Simulation summary

Si(111), with one H on each top Si atom, after replacing 0.9 H per nm² by Br, removal of one surface atom as SiBr(g), 1.15 nm² cell by r²SCAN+rVV10 (remark: not checked against measurements; an upper bound) => removal energy (at the easiest site found, with any ligands taken from the surface) 6.42 eV
initially bare NiAl(110), after adsorbing 13.0 F per nm², removal of one surface atom as NiF2(g), 0.92 nm² cell by r²SCAN+rVV10 (remark: not checked against measurements; a rebuilt layer, which a real surface needn't reach; an upper bound) => removal energy (at the easiest site found, with any ligands taken from the surface) 7.35 eV
monolayer MoS2 with 8.6 × 10¹⁴ cm⁻² of its sulfur atoms replaced by fluorine, removal of one surface atom as SF4(g), cell area 1.40 nm² by RPBE//r²SCAN+rVV10 (remark: not checked against measurements; a rebuilt layer, which a real surface needn't reach; an upper bound) => removal energy (at the easiest site found, with any ligands taken from the surface) 11.87 eV
AlN(10-10), with one OH on each top Al and one H on each top N, after adsorbing 6.5 HF per nm², removal of one surface atom as AlF3(g), cell area 0.93 nm² by HSE06//r²SCAN+rVV10 (remark: not checked against measurements; a rebuilt layer, which a real surface needn't reach; an upper bound; the starting surface has a lower form) => removal energy (at the easiest site found, with any ligands taken from the surface) 3.33 eV
HF-treated TiO2 anatase (101) (bare before treatment, 1.7 HF/nm² adsorbed), removal of one surface atom as H2O(g), cell area 1.16 nm² by HSE06//r²SCAN+rVV10 (remark: not checked against measurements; an upper bound) => removal energy (at the easiest site found, with any ligands taken from the surface) 1.49 eV
initially clean monoclinic HfO2(-111) with 5.3 O per nm² each replaced by 2 F, removal of one surface atom as HfF4(g), cell area 1.31 nm² by rev-vdW-DF2//r²SCAN+rVV10 (remark: not checked against measurements; an upper bound) => removal energy (at the easiest site found, with any ligands taken from the surface) 4.46 eV
initially clean Al(110) after adsorption of 17.8 H atoms per nm², removal of one surface atom as AlH3(g), cell area 0.90 nm² by RPBE//r²SCAN+rVV10 (remark: not checked against measurements; a rebuilt layer, which a real surface needn't reach; an upper bound) => removal energy (at the easiest site found, with any ligands taken from the surface) 1.24 eV
initially clean Cu(111) after adsorption of 1.5 H atoms per nm², removal of one surface atom as Cu(g), cell area 0.66 nm² by RPBE//r²SCAN+rVV10 (remark: not checked against measurements; an upper bound) => removal energy (at the easiest site found, with any ligands taken from the surface) 3.65 eV